r²SCAN ΔSCF on r²SCAN+rVV10 geometries predicts that a surface Hf atom (bonded to 6 O, and to N of the adsorbate; 0.9 Å below the adsorbate-free surface's top heavy atom; one of 3 alike) beside the adsorbed product of the step Hf(NMe2)4 → Hf(NMe2)3* + NMe2* on bare monoclinic HfO2(-111) (coverage 0.76 per nm²) (remark: its lab check passed, but had no case like this; the product may have lower forms; less sure for a transition metal in a compound) has a Hf 4f7/2 core-level shift with respect to the substrate line of -0.04 eV, a Hf 4f7/2 core-level shift excluding final-state screening, relative to the same line of the substrate of -0.02 eV and a final-state (screening) contribution to the Hf 4f7/2 binding energy shift from the substrate line of -0.02 eV.